Simulation summary

- low-density a-InGaZnO4 model with ρ = 4.75 g·cm⁻³, Zn atom (bonded to 4 O; 3.49 Å from the defect) at interstitial H (charge +1; as a hydroxyl; nearest metals Ga at 2.5 Å, In at 2.8 Å, In at 2.9 Å, In at 3.0 Å and In at 3.0 Å): DFT (r2SCAN) (remark: such values missed their lab check; a learned potential made the glass; includes a lasting rearrangement of the glass) ⁶⁷Zn quadrupole coupling C_Q (eQV_zz/h) 16.7 MHz, EFG asymmetry parameter η 0.56